Computed values

InAs/In0.625Al0.375As interface, coherently strained to (001)-oriented In0.81Al0.19As
functional: HSE06 + SOC
Ec(In0.625Al0.375As) - Ec(InAs): 0.491 eV
Ev(InAs) - Ev(In0.625Al0.375As): 0.196 eV
calculated band gap Eg of InAs: 0.313 eV
calculated band gap Eg of In0.625Al0.375As: 0.999 eV

Ga2CoFe5 (space group Pbam, orthorhombic)
functional: r2SCAN
maximum on-site magnetic moment: 2.72 μ_B
μ_0M_s: 1.724 T
Fermi-level spin polarization magnitude: 1 %
energy advantage of parallel spin alignment over the best alternative arrangement: 135 meV per magnetic atom

cubic BaZrO3(110) covered by cubic Y3Al5O12(110)
functional: r2SCAN+rVV10 with HSE06 band edges
Ev(Y3Al5O12) - Ev(BaZrO3): -0.460 eV
Ec(Y3Al5O12) - Ec(BaZrO3): 1.11 eV

solid solution of lead in silver at a temperature of 900 K
functional: r2SCAN
GB segregation free energy: -0.250 eV
segregation energy at the most favorable site: -0.535 eV
solute relaxation volume: 10.4 Å³

Ti2C (space group P42/mnm, tetragonal)
functional: r2SCAN
cell volume per atom: 13.1 A^3/atom

interface between TiN(001) and SrO(001)
functional: r2SCAN+rVV10 with HSE06 band edges
electron Schottky barrier: 1.37 eV

cubic AlSb(100) with an orthorhombic CuSe2(101) overlayer
functional: r2SCAN+rVV10
shortest nearest-neighbor distance across the interface: 2.39 Å
potential step due to the interface dipole: -0.177 eV

I4/mmm Sr2TiO4(110) on P63mc CdSe(11-20)
functional: r2SCAN+rVV10 with HSE06 band edges
Ev(Sr2TiO4) - Ev(CdSe): -1.61 eV
Ec(Sr2TiO4) - Ec(CdSe): 0.467 eV

monoclinic ScNbO4(110) with a cubic Al(111) overlayer
functional: r2SCAN+rVV10
remark: this method failed a lab check: work of separation
W_sep: 0.867 J/m2

hexagonal BaAgP(10-10) with a cubic LaTe(100) overlayer
functional: r2SCAN+rVV10
shortest nearest-neighbor distance across the interface: 2.97 Å
potential step due to the interface dipole: -0.304 eV

Im-3m Cr(110) on P63mc CdS(10-10), fit 3
functional: r2SCAN+rVV10
shortest nearest-neighbor distance across the interface: 2.32 Å
potential step due to the interface dipole: 0.183 eV

monoclinic Ta2O5(110) with a monoclinic InNbO4(010) overlayer, coincidence cell 3
functional: r2SCAN+rVV10
W_sep: 1.23 J/m2
shortest nearest-neighbor distance across the interface: 2.03 Å
potential step due to the interface dipole: 0.102 eV